Calculated properties

crystal  method  remark  result
R-3c LaAlO3(01-12) on Pbca ZnAs(100)  r²SCAN+rVV10  -  minimum atom–atom distance between film and substrate 1.92 Å
F-43m ZnTe(110) on I-42d CdSnAs2(110)  HSE06  not checked against measurements  valence band lineup (ZnTe measured from CdSnAs2) -0.19 eV; conduction band lineup (ZnTe measured from CdSnAs2) 1.66 eV